{"compound": "GaAlCdS2Te2", "space_group": "C2", "method": "DFT-r2SCAN", "formation enthalpy [eV atom⁻¹]": -0.7}
{"compound": "intermetallic Sr2MgGa3", "space_group": "Cm", "method": "GAM", "remark": "doubtful: it includes the strain energy of another functional's geometry", "formation enthalpy [eV atom⁻¹]": -0.1}